| Formula | Symmetry | System | Method | Remark | Result | experiment |
|---|---|---|---|---|---|---|
| TaNi2As2 | P-3m1, no. 164 | - | DFT (PBEsol) | - | density of states within about 0.2 eV of the Fermi level 0.459 states/eV per atom; Drude plasma energy (mean over directions) 4.315 eV; Drude plasma energy (in the basal plane) 4.284 eV; Drude plasma energy (along c) 4.378 eV; resistivity times mean free path, ρλ (mean over directions) 13.15 10⁻¹⁶ Ω m²; resistivity times mean free path, ρλ (in the basal plane) 14.16 10⁻¹⁶ Ω m² | - |
| Ge2BiSbS5 | Cm, no. 8 | - | DFT (r2SCAN) | - | lowest optical phonon at the zone centre (negative if imaginary) -104.5 cm⁻¹ | - |
| GaAl2N2P | P3m1, no. 156 | - | DFT (LDA) | - | volume 13.3 Å³/atom | - |
| RbBa2TaO5 | Immm, no. 71 | - | MACE-MPA-0 (machine-learned potential) | - | formation energy -2.79 eV/atom | - |
| ScAlWO6 | P-31c | - | DFT (r2SCAN) | - | density 6.048 g/cm³; mean distance to the nearest neighbour 1.929 Å; lattice constant a 4.943 Å; lattice constant c 9.130 Å; mean distance from the Sc site to its 6 nearest neighbours 2.143 Å | - |
| chalcopyrite CuGaS2 | - | - | DFT (PBEsol) | - | bulk modulus 87 GPa | bulk modulus 94 GPa (chalcopyrite) |
| B2NAs | P-4m2, no. 115 | under 7.5 GPa | DFT (r2SCAN) | - | change in volume -3.344 % | - |
| Ag2AlGaO4 | P-3m1 | 1 + 1 superlattice | DFT (PBEsol) | - | mean electronic relative permittivity 6.092; mean lattice thermal conductivity at 300 K 27.48 W/(m K); lattice thermal conductivity across the c axis at 300 K 27.96 W/(m K); lattice thermal conductivity along the c axis at 300 K 26.51 W/(m K); mean lattice thermal conductivity at 300 K with a single isotope of each element 27.89 W/(m K); long-wavelength refractive index (mean over directions) 2.468 | - |
| ordered YP0.25Sb0.75 | Cmmm, no. 65 | in the unit cell of Sc4PSb3 | hybrid DFT (HSE06) | - | density of states within about 0.2 eV of the Fermi level 0.107 states/eV per atom | - |
| B4AsP3 | Cm | - | DFT (PBEsol) | - | mean electron effective mass 0.34 m_e | - |
| Pb5SSe2Te2 | I4mm, no. 107 | - | DFT (r2SCAN) | - | mean electron effective mass 0.51 m_e | - |
| MgBeZn2Te4 | R3m | -1.6% biaxial strain in the (10-10) plane | DFT (PBEsol) | - | calculated band gap 1.64 eV | - |
| BaPtGaSn2 | Fmm2 | - | PET-OMat-S (machine-learned potential) | - | volume 26.0 Å³/atom | - |
| TaCo2B4 | Immm, no. 71 | - | DFT (r2SCAN) | - | lattice constant a 3.027 Å; lattice constant b 3.119 Å; lattice constant c 12.37 Å; density 9.722 g/cm³; mean distance to the nearest neighbour 1.929 Å | - |
| BaPb2F6 | Immm, no. 71 | - | r2SCAN+rVV10 | - | mean electron effective mass 0.80 m_e | - |
| Ta10ZrV | C2/m, no. 12 | - | HISS | - | volume 18.1 Å³/atom | - |
| Rb2InBi | Cmcm, no. 63 | in the unit cell of Rb2AuBi | DFT (PBEsol) | - | lowest optical phonon at the zone centre (negative if imaginary) -62.71 cm⁻¹ | - |
| ordered AlP0.75Sb0.25 | Amm2, no. 38 | - | DFT (r2SCAN) | - | volume 22.5 Å³/atom | - |
| Ti3Ta3Si4 | Amm2 | - | SCAN | - | density of states within about 0.2 eV of the Fermi level 0.311 states/eV per atom | - |
| CsRbLi2Te2 | P4mm | - | OFR2 | - | mean electron effective mass 0.27 m_e | - |
| ordered Mg0.875Zn0.125O | R-3m, no. 166 | - | mBJ | - | calculated band gap 5.45 eV | - |
| La6SbPSe4 | C2/m | on the lattice of La6AsPSe4 | DFT (r2SCAN) | without LO-TO splitting | highest zone-center phonon frequency 247 cm-1 | - |
| YCo2P2 | I4/mmm, no. 139 | - | hybrid DFT (HSE06) | - | transverse speed of sound in a polycrystal 4.274 km/s; elastic Debye temperature 588.6 K | - |
| WNbAs2P2 | Cm, no. 8 | - | PET-OMAD-S (machine-learned potential) | - | volume 16.1 Å³/atom | - |